Simulation summary

Formula; Symmetry; Theory; dh [pC/N]; Minimum principal converse piezoelectric coefficient d with the field along the polar axis [pC/N]; Maximum shear piezoelectric coefficient [pC/N]; Largest squared coupling factor of the thickness-shear mode [%]
sodium hexafluorotitanate (Na2TiF6); #146; r²SCAN; 3.1; -1.5; 10.1; 2.7